With Stillinger-Weber (force field), we obtain for cadmium zinc selenide (Cd5Zn2Se7) (R3m) (biaxial ε∥ = +0.5%, (0001) plane) a strain energy of 0.498 meV atom⁻¹ and a half-trace of the in-plane stress tensor (compression negative) of 0.609 GPa.
Calculations on LaAgSeSO8 (P3m1) (biaxial ε∥ = -1.2%, (0001) plane) with PBEsol yield a strain energy of 1.534 meV atom⁻¹ and a half-trace of the in-plane stress tensor (compression negative) of -1.204 GPa.
Calculations on tantalum nickel arsenide (Ta2NiAs) (P21/m) (biaxial ε∥ = +2%, (100) plane) with MACE-MPA-0 (machine-learned potential) yield a strain energy of 13.69 meV atom⁻¹ and a half-trace of the in-plane stress tensor (compression negative) of 7.050 GPa.
With PBEsol, we obtain for manganese distannide (I4/mcm) (+2.4% strain along [001], no Poisson relaxation) a strain energy of 6.011 meV atom⁻¹ and a σ (uniaxial, tension positive) of 4.140 GPa.
With MACE-MPA-0 (machine-learned potential), we obtain for Ge3SeTe2 (Pmmn) ((100) plane strained biaxially by +2%, remaining dimensions unchanged) a strain energy of 4.789 meV atom⁻¹ and a half-trace of the in-plane stress tensor (compression negative) of 0.801 GPa.
With r2SCAN, we obtain for CdO (Fm-3m) (-1% biaxial strain in the (110) plane) a strain energy of 1.759 meV atom⁻¹ and a half-trace of the in-plane stress tensor (compression negative) of -2.175 GPa.
With PET-OMat-S (machine-learned potential), we obtain for SrCuTeO6 (P-31c) ((0001) plane strained biaxially by +2.4%, remaining dimensions unchanged) a strain energy of 12.44 meV atom⁻¹ and a half-trace of the in-plane stress tensor (compression negative) of 5.524 GPa.
With PBEsol, we obtain for the Li-Ag-Cu compound Li3Ag2Cu (Amm2) (biaxial ε∥ = -3%, (001) plane) (remark: doubtful) a strain energy of 8.201 meV atom⁻¹.
With MEAM (force field), we obtain for the V-Pd compound VPd3 (Fmmm) (biaxial ε∥ = +2%, (001) plane) a strain energy of 4.457 meV atom⁻¹ and a half-trace of the in-plane stress tensor (compression negative) of 2.689 GPa.
Calculations on B20 CoSi (P213) (+1.5% biaxial strain in the (110) plane) with PBEsol yield a strain energy of 6.351 meV atom⁻¹ and a half-trace of the in-plane stress tensor (compression negative) of 6.377 GPa.
Calculations on iridium rhodium silicide (IrRhSi2) (P21/m) (biaxial ε∥ = -0.5%, (010) plane) with SevenNet-l3i5 (machine-learned potential) yield a strain energy of 0.404 meV atom⁻¹ and a half-trace of the in-plane stress tensor (compression negative) of -0.892 GPa.
With r2SCAN, we obtain for Sc4N2Te3 (Pnma) (uniaxial [100] strain of +3%) a strain energy of 5.314 meV atom⁻¹ and a σ (uniaxial, tension positive) of 2.459 GPa.
With MACE-MPA-0 (machine-learned potential), we obtain for Co6Sn5Al (Cmmm) (+3.6% biaxial strain in the (010) plane) a strain energy of 11.66 meV atom⁻¹ and a half-trace of the in-plane stress tensor (compression negative) of 2.748 GPa.
With PET-OMat-S (machine-learned potential), we obtain for the La-Co-Sn compound La6CoSn2 (P-62m) (biaxial ε∥ = -1.5%, (0001) plane) a strain energy of 1.896 meV atom⁻¹ and a half-trace of the in-plane stress tensor (compression negative) of -0.729 GPa.
With r2SCAN+D3(BJ), we obtain for silver tin chloride (Ag2SnCl6) (R-3) (biaxial ε∥ = -1%, (0001) plane) a strain energy of 1.207 meV atom⁻¹ and a half-trace of the in-plane stress tensor (compression negative) of -0.642 GPa.
With SOGGA, we obtain for beryllium mercury selenide (BeHg4Se5) (I-4) (biaxial ε∥ = -1.6%, (100) plane) a strain energy of 2.499 meV atom⁻¹ and a half-trace of the in-plane stress tensor (compression negative) of -0.981 GPa.
Calculations on TlSe-type InGaTe2 (I4/mcm) (+2% uniaxial strain along [100]) with r2SCAN yield a strain energy of 0.947 meV atom⁻¹ and a σ (uniaxial, tension positive) of 0.519 GPa.
Calculations on PbGe2Si5 (Pmm2) (uniaxial [001] strain of -1.2%) with r2SCAN yield a strain energy of 1.102 meV atom⁻¹ and a σ (uniaxial, tension positive) of -1.233 GPa.
With PET-OMat-S (machine-learned potential), we obtain for In3GaAs2Sb2 (Pmm2) (biaxial ε∥ = +1.5%, (001) plane) a strain energy of 2.591 meV atom⁻¹ and a half-trace of the in-plane stress tensor (compression negative) of 0.871 GPa.
With LDA, we obtain for ruthenium iridium oxide (RuIrO4) (Pmn21) (biaxial ε∥ = -1.2%, (001) plane) a strain energy of 2.908 meV atom⁻¹ and a half-trace of the in-plane stress tensor (compression negative) of -3.902 GPa.
With r2SCAN, we obtain for the Cu-In-Ga compound Cu2InGa4 (C2/m) (biaxial ε∥ = -3%, (100) plane) (remark: doubtful) a strain energy of 11.88 meV atom⁻¹.
With PBEsol, we obtain for wurtzite-stannite MgCu2SiSe4 ((010) plane strained biaxially by +4.5%, remaining dimensions unchanged) a strain energy of 37.68 meV atom⁻¹ and a half-trace of the in-plane stress tensor (compression negative) of 5.698 GPa.
With SevenNet-0 (machine-learned potential), we obtain for chalcopyrite CuGaSe2 (I-42d) (+1.6% biaxial strain in the (110) plane) a strain energy of 3.232 meV atom⁻¹ and a half-trace of the in-plane stress tensor (compression negative) of 1.426 GPa.
Calculations on coesite (silicon dioxide) (biaxial ε∥ = +0.8%, (010) plane) with non-SCC DFTB (tight binding) yield a strain energy of 1.078 meV atom⁻¹ and a half-trace of the in-plane stress tensor (compression negative) of 1.971 GPa.
With rigid-ion Morse (force field), we obtain for stannic oxide (Fd-3m) (uniaxial [110] strain of -1.2%) a strain energy of 1.074 meV atom⁻¹ and a σ (uniaxial, tension positive) of -1.901 GPa.
Calculations on indium aluminum arsenide (In4AlAs5) (Cm) (biaxial ε∥ = +1.5%, (100) plane) with MACE-MPA-0 (machine-learned potential) yield a strain energy of 3.635 meV atom⁻¹ and a half-trace of the in-plane stress tensor (compression negative) of 1.359 GPa.
With CHGNet 0.3.0 (machine-learned potential), we obtain for PuCoC2 (Amm2) (+2.25% biaxial strain in the (001) plane, other dimensions held) a strain energy of 11.79 meV atom⁻¹ and a half-trace of the in-plane stress tensor (compression negative) of 6.344 GPa.
With MS2, we obtain for SbGaO2Se (P4mm) (-0.75% biaxial strain in the (001) plane) a strain energy of 1.429 meV atom⁻¹ and a half-trace of the in-plane stress tensor (compression negative) of -1.813 GPa.
With optB88-vdW, we obtain for a sheet of FeCoPI (+3% in-plane biaxial strain) (remark: doubtful) a strain energy of 16.09 meV atom⁻¹ and an avg. in-plane σ2D (tension > 0) of 2.189 N/m.
With AM05, we obtain for the Sr-Ag-Al compound SrAg3Al2 (P6/mmm) (uniaxial [0001] strain of -3%) (remark: doubtful) a strain energy of 5.097 meV atom⁻¹.
Calculations on tin silicide (Sn3Si2) (R3m) (uniaxial [11-20] strain of +0.8%) with N12 yield a strain energy of 0.382 meV atom⁻¹ and a σ (uniaxial, tension positive) of 0.612 GPa.
Calculations on NiRhPdGa (F-43m) (+2% biaxial strain in the (001) plane, other dimensions held) with PET-OMat-S (machine-learned potential) yield a strain energy of 11.71 meV atom⁻¹ and a half-trace of the in-plane stress tensor (compression negative) of 6.590 GPa.